Computed values

Task: estimate the r²SCAN+rVV10 result for cubic gallium antimonide (100) deposited on α-Mg3Sb2 (10-11).
Answer: work of separation 0.65 J/m², shortest distance across 2.62 Å and interface dipole 0.82 eV

Q: What does r²SCAN+rVV10 give for tetragonal strontium molybdate (001) deposited on tetragonal silver tetrafluoroaurate (100)?
A: The work of separation is 0.56 J/m², the shortest distance across is 2.28 Å and the interface dipole is -0.24 eV.

Q: What does r²SCAN+rVV10 with HSE06 band edges give for the cubic silver hexafluoroantimonate (110)/tetragonal Ga2AsP (112) [zincblende (110)] heterojunction?
A: The valence offset (film less substrate) is -2.46 eV and the conduction offset (film less substrate) is -0.88 eV.

Q: What does r2SCAN meta-GGA give for the monolayer tungsten diselenide–Mg0.8Ga0.2O1.1 interface (remark: a learned potential made the glass; this method failed its lab check)?
A: The insulator density is 3.383 g/cm³ and the insulator's optical permittivity is 2.985.